First-principles data

- tetragonal Y₂ZnGa (P4/mmm): r²SCAN zz component of the Y electric-field-gradient tensor in its principal axis system -0.30 ×10²¹ V/m², EFG asymmetry (Y) 0.00, zz component of the Zn electric-field-gradient tensor in its principal axis system 2.17 ×10²¹ V/m², EFG asymmetry (Zn) 0.00, magnitude of e²qQ/h at the Zn site 6.40 MHz, highest ν_NQR(Zn) 1.92 MHz
- rhombohedral LaSc₂Co₉ (R3̄m): r²SCAN zz component of the La electric-field-gradient tensor in its principal axis system 6.16 ×10²¹ V/m², EFG asymmetry (La) 0.00, magnitude of e²qQ/h at the La site 30.7 MHz, highest ν_NQR(La) 6.58 MHz, zz component of the Sc electric-field-gradient tensor in its principal axis system 0.59 ×10²¹ V/m², EFG asymmetry (Sc) 0.00
- tetragonal Y₅InTe₄ (I4/m): r2SCAN+rVV10 zz component of the In electric-field-gradient tensor in its principal axis system 3.60 ×10²¹ V/m², EFG asymmetry (In) 0.00, magnitude of e²qQ/h at the In site 67.3 MHz, highest ν_NQR(In) 11.2 MHz, zz component of the Te electric-field-gradient tensor in its principal axis system 3.15 ×10²¹ V/m², EFG asymmetry (Te) 0.40
- tetragonal Mg₂Rh₅SnSi₂ (P4/mbm): r²SCAN zz component of the Mg electric-field-gradient tensor in its principal axis system 0.83 ×10²¹ V/m², EFG asymmetry (Mg) 0.63, magnitude of e²qQ/h at the Mg site 4.00 MHz, highest ν_NQR(Mg) 1.12 MHz, zz component of the Sn electric-field-gradient tensor in its principal axis system 5.74 ×10²¹ V/m², EFG asymmetry (Sn) 0.00